Simulation summary

1. Cu₂GeO₆Zr (No. 2): r2SCAN meta-GGA largest atomic moment 0.59 μB, magnetisation 0.00 T
2. MoN₂Sn (No. 39): r2SCAN+rVV10 magnetic moment 0.00 μB per atom
3. Au₂HfPtSr (No. 51): r2SCAN meta-GGA formation energy -0.90 eV per atom
4. ordered W₀.₅Mo₀.₅Re₂C₂(10-10) surface (No. 187): r2SCAN meta-GGA surface energy 3.67 J/m²